DFT results

## (2×1)-reconstructed Si(001) with all other surface sites left bare, band of the bend of GeH bonded to three Si (2 modes per cell) at the reacting site before the step Cl* + H* → HCl(g) (at the two atoms of one dimer (Si-Cl and Ge-H)), supercell cross-section 2.4 nm²
rev-vdW-DF2 results
remark: not checked against measurements
IR intensity per cell from the dynamic dipole normal to the surface: 4.6 km/mol

## (101)-oriented alpha-cristobalite SiO2 with 4.9 Q3 Si-OH surface sites per nm², band of the Si-O stretch of OH bonded to Si (mixed with the motion of the slab's own bonds; bend of OH bonded to Si; the highest in wavenumber of 3 such; one mode per cell) at the reacting site after the step O-H* + Si(nPr)(OMe)3 → O-Si(nPr)(OMe)2* + MeOH, supercell cross-section 1.6 nm²
DFT (PBEsol) results
remark: not checked against measurements; the product may have lower forms
IR intensity per cell from the dynamic dipole normal to the surface: 9.4 km/mol